crystal	space group	system	theory	calculated bandgap [eV]
Si3GeC2	Cc	-	mBJ	0.9
PbGe	F$\bar{4}$3m, no. 216	-1.6% uniaxial strain along [111]	r²SCAN+rVV10	0.0
CdZn$_2$Te$_3$	I$\bar{4}$m2, no. 119	+3% shear strain between [001] and [110]	HSEsol	1.8
Bi$_3$SbTe$_6$	-	2D slab	PW91	0.9